{"compound": "V2CP MAX phase", "space_group": "P63/mmc, No. 194", "method": "WC", "remark": "doubtful: it includes the strain energy of another functional's geometry", "formation energy per atom [eV atom⁻¹]": -0.77}
{"compound": "MoSSe", "system": "atomically thin sheet, parallel-stacked bilayer with S in the hollow position", "method": "SevenNet-l3i5+D3(BJ) (machine-learned potential)", "interlayer binding energy of the bilayer [J/m2]": 0.516}